Crystal; Symmetry; System; Functional; Remark; Result
w-AlN; -; sodium dopant on an aluminum site (NaAl); DD-RSH-CAM; -; spectral width of the emission at room temperature (e⁻ capture, initial q = -1) 0.63 eV
NiSi2; -; close-packed B-type step (triangular microfacet) on the (111) surface, fluorite structure, unreconstructed, terrace ending in a whole Si-Ni-Si layer, one layer high, from the vicinal (221) surface with terraces 11.0 Å wide, second lowest-energy edge termination in PBEsol at midway chemical potentials, whose least coordinated atom is Ni with 4 neighbours, with 1 fewer Si atom per period than the crystal and its terraces would have; DFT (PBEsol); the same calculation in r2SCAN+rVV10 missed its lab check; "formation energy per step period at the center of the chemical potential range bounded by the pure elements 885 meV; step formation energy β per unit length (chemical potentials halfway between the elemental limits) 232.0 meV/Å; nickel-rich step-edge formation energy per repeat (μ_Ni at its pure-element value) 547 meV; silicon-rich step-edge formation energy per repeat (μ_Si at its pure-element value) 1223 meV"
WSi2; I4/mmm; freestanding (101) thin film (t = 0.59 nm), slab of 6 atomic planes cleaved to leave Si 0.99 Å above the underlying W plane on each face, conduction along [010] at 300 K; PBEsol on rescaled r²SCAN geometries; not checked against measurements; "width-normalised ballistic conductance for a chemical potential shift of -0.2 eV 6.31 G₀/nm; width-normalised ballistic conductance for a chemical potential shift of -0.1 eV 6.99 G₀/nm; width-normalised ballistic conductance for a chemical potential shift of +0.1 eV 4.96 G₀/nm; width-normalised ballistic conductance for a chemical potential shift of +0.2 eV 3.39 G₀/nm"
gas-phase reaction SnCl3(OEt) → SnCl3(OH) + C2H4; -; -; PBE0-D3(BJ); -; "absolute value of the TS imaginary frequency 1667 cm^-1; interatomic distance between carbon and hydrogen in the transition state, for the bond that breaks 1.341 Å; interatomic distance between oxygen and carbon in the transition state, for the bond that breaks 1.958 Å; forming O-H bond length in the transition state 1.297 Å"